Calculated properties

* AlNi in Pm-3m, random substitution of aluminum by titanium, 11.8 defects per 100 lattice sites, i.e. 24% of the Al sublattice: PBEsol density ρ 6.23 g/cm^3, ΔV/V0 vs. the defect-free crystal with equal site count (uncertainty ≥ 0.5 percentage points) 3.4 %
* α-quartz O2Si in P3_221, osmium-for-silicon substitution, charge +2, spin 1, about C2 symmetry, nucleus: O with 1 Si at 1.74 Å and 1 Os at 1.78 Å, 1.78 Å from the atom with the most spin, mean of 2 alike: r2SCAN on HSE06 geometries (remark: the ground state is unsure; in a test radical the isotropic part was over 25% off the all-electron value) ¹⁷O isotropic hyperfine coupling constant -18.5 MHz, ¹⁷O dipolar hyperfine coupling T (A∥ = a_iso + 2T) 10.5 MHz
* interstitial H at the (011) twin boundary in monoclinic HfO2, most stable site, charge -1, one solute atom per 1.13 nm²: r2SCAN (remark: no finite-size charge correction; the two grains differ in potential) nearest Hf neighbor distance of the H solute 1.98 Å, nearest O neighbor distance of the H solute 2.22 Å, Bader charge of the hydrogen solute -0.55 e, atomic volume of the H solute (Voronoi) 10.5 Å^3
* one H substituting for O in amorphous InGaZnO4, per-site values, averaged: HSE06 (relaxed in HSE06) + transition-state theory with r2SCAN prefactors (remark: a learned potential made the glass; not checked against measurements; in r2SCAN it would probably ionise first at some sites) log10 hopping rate [s⁻¹], easiest (lowest-Ea) H hop among metals, charge +1, 100 °C -11.3, log10 hopping rate [s⁻¹], easiest (lowest-Ea) H hop among metals, charge +1, 250 °C -4.3, log10 hopping rate [s⁻¹], easiest (lowest-Ea) H hop among metals, charge +1, 400 °C -0.4
* protonolysis reaction W(OH)F5(g) + H2O(g) → W(OH)2F4(g) + HF(g): transition-state theory with Eckart tunneling on PW6B95-D3(BJ)//ωB97X-D3(BJ) (remark: the same calculation in ωB97M-V missed its lab check on rates) log₁₀ of the rate coefficient in cm³ molecule⁻¹ s⁻¹ at 100 °C in the high-pressure limit -24.2, log₁₀ of the rate coefficient in cm³ molecule⁻¹ s⁻¹ at 200 °C in the high-pressure limit -22.2, log₁₀ of the rate coefficient in cm³ molecule⁻¹ s⁻¹ at 300 °C in the high-pressure limit -20.9, log₁₀ of the rate coefficient in cm³ molecule⁻¹ s⁻¹ at 400 °C in the high-pressure limit -19.9
* vanadium-doped 2H-WSe2 (P63/mmc) at a doping concentration of 2.0×10²¹ cm⁻³ (12.5% of W sites), non-SOC calculation, bulk layered phase, ordered array of charge-neutral dopants, undoped lattice constants from r2SCAN+rVV10: TASK on r2SCAN+rVV10 geometries (remark: not checked against measurements) dopant-induced VB edge shift (host-core reference) 0.225 eV, VBM spectral weight 81 %, percentage contribution of vanadium to the valence band maximum (VBM) 22 %, difference in valence band edge energy between spin channels (minority minus majority) 0.397 eV, ΔEC on doping (host-core aligned) 0.056 eV, spectral weight PKm(k) of the conduction band edge state 91 %
* SiF3-Si(SiH3)(GeH3)2 SiGe cluster model with its Si-Si bond oxidized by peroxyacetic acid in aqueous solution, explicit solvation by 3 extra waters, 1 molar etchant, oxidation in more than one elementary step: ωB97M-V/C-PCM//B3LYP-D4 (remark: this method missed its lab check) effective activation Gibbs energy at 25 °C (maximum rise above the lowest preceding minimum, reactants included) 50.5 kJ/mol, log10 of the Eyring rate constant per bond (s⁻¹) at 25 °C and 1 M etchant 3.9
* CCHCHCHCC adsorbed on Ir(111) precovered with 3.9 N per nm², 1.03 nm² cell: RPBE//rev-vdW-DF2 (remark: the same calculation in rev-vdW-DF2 missed its lab check on clean surfaces) formation energy ΔEf with respect to gaseous CH4 and H2 8.96 eV, adsorption energy penalty vs. the clean surface (positive = weaker binding) 0.95 eV